Calculated properties

When an O atom (bonded to 1 In, 1 Ga and 2 Zn; 3.90 Å from the defect) at an O vacancy (charge 0; the missing O was bonded to 2 In, 1 Ga and 1 Zn; nearest metals In at 2.0 Å, In at 2.1 Å, Ga at 2.4 Å, Zn at 2.4 Å and In at 3.2 Å) in InGaZnO₄ in the amorphous phase is calculated with r2SCAN meta-GGA (remark: such values missed their lab check; a learned potential made the glass), the ¹⁷O quadrupole coupling constant (C_Q) is -1.43 MHz and the asymmetry parameter η of the electric field gradient tensor is 0.71.